Computed values

[DFT (r2SCAN)] beryllium sulfide (BeS) (#160) (remark: signs depend on the cell's orientation): Pockels tensor component r33 = 0.29 pm/V, Pockels tensor component r13 = -0.14 pm/V
[DFT (r2SCAN)] ordered Ga0.5Al0.5N (#26) (remark: signs depend on the cell's orientation): Pockels tensor component r51 = -0.27 pm/V, Pockels tensor component r42 = -0.21 pm/V
[DFT (r2SCAN)] 10H-silicon carbide (#156) (remark: signs depend on the cell's orientation): Pockels tensor component r51 = 0.29 pm/V, Pockels tensor component r13 = 0.29 pm/V, Pockels tensor component r33 = -0.20 pm/V